According to diffusion Monte Carlo on cohesion (with LDA's fixed nodes, against r2SCAN), rhombohedral SiBI7 (space group R3) has a correction by diffusion Monte Carlo to the cohesive energy of 0.06 eV per atom. According to r2SCAN, Pt2Si3 (space group P63/mmc) has an energy of formation of -0.54 eV/atom. According to HSE06, BiRuSiO5 (space group C2/c) has a calculated least direct gap of 2.28 eV. According to r2SCAN+DMFT on the frontier bands at 330 K, Li2RhO3 (space group C2/m) (bands: r2scan, kelvin: 330) has an instantaneous local moment along one axis by DMFT on the frontier bands of 1 μB. At the r2SCAN level, orthorhombic KBa2SrCrTiRu2O12 (space group Cmme) shows a volume of 12.2 Å³/atom. At the PBEsol+DMFT at 600 K with a fixed double counting, paramagnetic level, hexagonal Ti2MoFe6 (space group P63/mmc) (double counting: fixed, bands: pbesol, kelvin: 600) shows a paramagnet's gap by DMFT of 0.0 eV, a mass enhancement by DMFT of 2.02, an electronic heat capacity coefficient γ by DMFT, per formula unit of 83.8 mJ/(mol K²), a paramagnet's largest lasting local moment along one axis by DMFT of 0.87 μB and a largest instantaneous local moment along one axis by DMFT of 2.00 μB. According to r2SCAN, monoclinic Na2CuNiF6 (space group P21/c) (element: Na) has an energy above rivals once emptied of Na of 18 meV per atom. At the r2SCAN level, the (11-23) facet of rhombohedral Zr3O (space group R-3c) shows a surface energy of 1.82 J/m2. According to r2SCAN, the (101) facet of tetragonal TiMo2Mn2Ru4Zn2Sb (space group I4/mmm) has a work function of 4.47 eV. At the r2SCAN level, monoclinic Mn6CoIr2 (space group C2/m) shows a gain of a spin spiral over the lowest collinear order of 0.0 meV per magnetic atom, a twist of the spin spiral of 0 ° per nm, an angle from collinear of the spiral's nearest spins that turn of 0.00 ° and a share of a twist's cost that competing couplings take away of 0.00 %. At the r2SCAN+U level, hexagonal CoFeIn2AlO7 (space group P63mc) shows a density of 5.82 g/cm³ and an energy above competing phases of 39 meV/atom. According to r2SCAN, Ba3WInP4 (space group P21/c) has a volume of 30.1 Å³/atom. According to r2SCAN, rhombohedral Cs3Li2Al3TiF18 (space group R3m) has an energy of formation of -3.62 eV/atom. At the r2SCAN level, the (101) surface of Cr3Ir4MoO20 (space group P1) shows a surface energy of 0.95 J/m2. According to r2SCAN, tetragonal CuCdO2 (space group I41/a) has an energy of formation of -0.88 eV/atom. At the r2SCAN+rVV10 level, tetragonal Zr3As4 (space group P4/nmm) (NM calculation) shows an energy of formation of -1.14 eV/atom. At the r2SCAN level, trigonal ZnBeWMoN4 (space group P3m1) shows a shear modulus of 142 GPa and a Young's modulus of 364 GPa. According to PBEsol, the (10-12) surface of NbV3Cr4Al4 (space group P-3m1) has a surface energy of 2.40 J/m2. According to HSE06, trigonal BaMgFe4O8 (space group P-31m) has a calculated least direct gap of 4.81 eV, a density of 4.83 g/cm³ and an energy above competing phases of 24 meV/atom. According to the RPA on a second structure type (on r2SCAN's orbitals), hexagonal LaPtP (space group P63/mmc) has a relative energy of the half-Heusler form by the RPA of 470 meV per atom and an absolute RPA energy difference from the half-Heusler form of 470 meV per atom. According to the RPA on a second structure type (on r2SCAN's orbitals), AlN (space group F-43m) (type: rock salt) has a relative energy of the rock-salt form by the RPA of 125 meV per atom. According to r2SCAN+rVV10, tetragonal CrMnAsF (space group P4/nmm) has an energy of formation of -1.21 eV/atom. At the PBEsol level, inverse spinel NiAl2O4 (space group P4122) shows a volume of 9.2 Å³/atom. According to r2SCAN, rhombohedral HfV2Co (space group R3m) has a density of 9.53 g/cm³, an energy above competing phases of 59 meV/atom, a cohesive energy of 5.26 eV/atom and a states at Fermi level of 0.73 per eV per atom. According to r2SCAN, LiCuMn3Se4 (space group P-42m) has a net moment of 0.00 μB/atom. At the r2SCAN+rVV10 level, Sc2O2(SeO3) (space group P21/c) (no spin) shows a volume of 14.7 Å³/atom. At the r2SCAN+U level, MgCoPdO3 (space group P2/m) (no spin) shows a density of 6.60 g/cm³ and a states at Fermi level of 0.077 per eV per atom. At the r2SCAN level, tetragonal NbO(PO4) (space group P-4m2) shows an electronic permittivity by r2SCAN of 3.99. At the PBEsol level, tetragonal ZrCo4Ge2 (space group P42/mnm) shows a volume of 12.8 Å³/atom. According to r2SCAN, the (110) facet of half-Heusler MgNiSb (space group F-43m) (NM calculation) has a work function of 4.26 eV. At the r2SCAN level, CaMg15Si8 (space group Pm) shows a bulk modulus of 58 GPa. At the r2SCAN level, trigonal WNiCu2 (space group P-3) shows an energy of formation of 0.05 eV/atom.